DFT results

Task: estimate the PBE result for a selenium-for-bromine substitution in a sheet of BrHf$_2$IN$_2$ (1 of 4 replaced) (remark: doubtful).
Answer: work function φ 6.20 eV

Q: What does PET-OMat-S (machine-learned potential) give for Mn substituting for Ir in fcc Ir (Fm-3m) (1 in 27)?
A: The substitution energy is -0.70 eV.

Task: estimate the PBE+D3(BJ) result for HgPbSeTe (P6$_3$mc).
Answer: calculated lowest direct bandgap 0.630 eV

Q: What does r²SCAN give for the Li$_3$PS$_4$(100) surface (I$\bar{4}$2m) (13.9 Å thick film) (remark: doubtful: it includes the strain energy of another functional's geometry)?
A: The surface energy σ is 0.54 J/m2.

Q: What does LDA give for a neutral indium self-interstitial in Cu$_2$GaInO$_4$ (P$\bar{3}$m1) (32-atom cell, chemical potentials of the pure elements) (remark: doubtful: it includes the strain energy of another functional's geometry)?
A: The ΔE$_f$ is 2.48 eV.

Q: What does LDA give for the AlAs$_2$Ga$_2$P(010) surface (Imm2) (18.0 Å thick film) (remark: doubtful: it includes the strain energy of another functional's geometry)?
A: The surface energy σ is 0.81 J/m2.

Task: estimate the PBE result for Co$_2$O$_4$PdPt (P2/m).
Answer: unit-cell parameter a 4.952 Å, b 2.855 Å, length of lattice vector c 6.191 Å, ρ 9.517 g/cm^3, mean nearest-neighbour distance 1.937 Å and average nearest-neighbor distance around Pd (CN = 2) 2.022 Å

Task: estimate the LDA result for an iodine-for-sulfur substitution in Co$_2$MgS$_4$ (Fd$\bar{3}$m) (1 of 16 replaced) (remark: doubtful).
Answer: net spin magnetic moment per cell 0.000 μB and max. atomic spin moment m$_s$ 0.000 μB